Q: What does HSE06 give for Al₂GeTe (space group Pna2₁)?
A: The net magnetic moment μ is 0.00 μB/atom.